DFT results

optB88-vdW//rev-vdW-DF2 run on dissociation of adsorbed AlI3 into AlI2* and I* on Al-terminated NiAl(100) (remark: this method puts whole depositions too far uphill; an adsorbate has partly split) finished: reaction energy E_rxn, non-interacting separate adsorbates = -0.29 eV
RPBE//rev-vdW-DF2 run on dissociation of adsorbed BH2 into adsorbed BH and H on Rh(100) (remark: not checked against measurements) finished: reaction energy E_rxn, non-interacting separate adsorbates = -0.21 eV
r2SCAN+rVV10//rev-vdW-DF2 run on dissociation of adsorbed COH into adsorbed CO and H on Pt(111) (remark: not checked against measurements) finished: reaction energy E_rxn, non-interacting separate adsorbates = -0.52 eV
rev-vdW-DF2 run on the reaction C2H4* → 2 CH2* on Al/Cu-terminated η2-CuAl(001) (axes b < c < a) (remark: not checked against measurements) finished: reaction energy E_rxn, non-interacting separate adsorbates = 0.38 eV